Calculations on PtNi2Te3SeS2 in P1, No. 1 with SOGGA11 (remark: doubtful: it includes the strain energy of another functional's geometry) yield a ΔE_mix vs. R3 PtNi2Te3Se3 and R3 PtNi2Te3S3 of 5.918 meV per atom.